DFT results

## second intermediate in the aqueous cleavage of the Ge-O bond of Ge(OH)3-OGe(OH)3 (a cluster model of GeO2) by acid hydrolysis with H3O⁺, 6 further explicit waters, etchant at 1 mol/L, associative path; at this point: adduct
B3LYP-D4/C-PCM results
Ge-O distance (bond to the leaving group): 1.955 Å

## first intermediate in the aqueous cleavage of the Ge-O bond of Ge(OH)F2-OSiH3 (a cluster model of SiGe's oxide) by HF2⁻, 3 further explicit waters, etchant at 1 mol/L, associative path; at this point: adduct
B3LYP-D4/C-PCM results
Ge-O distance (bond to the leaving group): 1.800 Å

## second intermediate along the pathway by which HF breaks the Ge–O bond of Ge(OGeH3)2(OH)-OGeH3 (a cluster representing GeO2) in water, 3 further explicit waters, etchant at 1 mol/L, associative path; at this point: adduct
B3LYP-D4/C-PCM results
Ge-O distance (bond to the leaving group): 1.774 Å
Ge-F distance (new bond): 1.868 Å
angle between the new bond and the bond to the leaving group: 93 degrees

## the first intermediate in the aqueous cleavage of the Ge-O bond of Ge(GeH3)(OH)2-OGeH3 (a cluster model of germanium's native oxide) by HF with H3O⁺, 3 further explicit waters, etchant at 1 mol/L, its parts already together, associative path; at this point: adduct
B3LYP-D4/C-PCM results
Ge-O distance (bond to the leaving group): 2.079 Å
Ge-F distance (new bond): 1.878 Å
angle between the new bond and the bond to the leaving group: 170 degrees